Simulation summary

Compound & Symmetry & System & Functional & Magnetization M [μB per atom] \\
\hline
monoclinic Ru$_{3}$Co$_{2}$Ni$_{2}$ & #8 & (010)-oriented surface, slab thickness = 5.1 Å & r2SCAN & 0.9 \\